Simulation summary

Q: What does r2SCAN give for MgAc2ZrO6 (space group C2/m)?
A: The negative of the reaction energy with ice is 0.49 eV per molecule.

Task: estimate the r2SCAN result for UNi4B (space group P6/mmm).
Answer: negative of the reaction energy with ice 2.67 eV per molecule

Q: What does r2SCAN give for UCuP2 (space group I4/mmm) (remark: the crystal is unstable)?
A: The negative of the reaction energy with ice is 1.70 eV per molecule.

Task: estimate the r2SCAN result for UGeTe (space group I4/mmm) (remark: the crystal is unstable).
Answer: negative of the reaction energy with ice 3.17 eV per molecule

Task: estimate the r2SCAN result for UCu2P2 (space group P-3m1).
Answer: negative of the reaction energy with ice 0.83 eV per molecule

Q: What does r2SCAN give for ordered UAs0.5P0.5 (space group R-3m)?
A: The negative of the reaction energy with ice is 2.06 eV per molecule.

Q: What does r2SCAN give for UAs (space group R-3m)?
A: The negative of the reaction energy with ice is 1.87 eV per molecule.

Q: What does r2SCAN give for CeU4N5 (space group R-3m) (remark: the crystal is unstable)?
A: The negative of the reaction energy with ice is 3.28 eV per molecule.

Task: estimate the r2SCAN result for UBC (space group Cmcm).
Answer: negative of the reaction energy with ice 2.44 eV per molecule

Q: What does r2SCAN give for URuSb (space group P-62m) (remark: the crystal is unstable)?
A: The negative of the reaction energy with ice is 3.33 eV per molecule.

Task: estimate the r2SCAN result for UBN (space group Cmcm).
Answer: negative of the reaction energy with ice 2.57 eV per molecule

Q: What does r2SCAN give for U3AsP3 (space group Cc)?
A: The negative of the reaction energy with ice is 1.84 eV per molecule.

Q: What does r2SCAN give for UNiAs (space group P63/mmc)?
A: The negative of the reaction energy with ice is 3.09 eV per molecule.

Q: What does r2SCAN give for UNiGe (space group Pnma)?
A: The negative of the reaction energy with ice is 3.35 eV per molecule.

Q: What does r2SCAN give for UCuAsN (space group P4/nmm)?
A: The negative of the reaction energy with ice is 0.94 eV per molecule.

Task: estimate the r2SCAN result for Th3P4-type U3Sb4 (remark: the crystal is unstable).
Answer: negative of the reaction energy with ice 2.98 eV per molecule

Q: What does r2SCAN give for UAsP (space group P4/nmm)?
A: The negative of the reaction energy with ice is 1.15 eV per molecule.

Task: estimate the r2SCAN result for UZrC2 (space group R-3m) (remark: the crystal is unstable).
Answer: negative of the reaction energy with ice 3.66 eV per molecule

Task: estimate the r2SCAN result for UVC2 (space group Pnma).
Answer: negative of the reaction energy with ice 2.96 eV per molecule

Q: What does r2SCAN+rVV10 give for U2PN (space group P63/mmc) (remark: the crystal is unstable)?
A: The negative of the reaction energy with ice is 4.64 eV per molecule.

Q: What does r2SCAN give for UAsS (space group P4/nmm)?
A: The negative of the reaction energy with ice is 0.82 eV per molecule.

Task: estimate the PBE result for UPtGe (space group Pnma) (species: ice, start: crystal).
Answer: negative of the reaction energy with ice 1.34 eV per molecule and first-step mass uptake from ice 3.1 %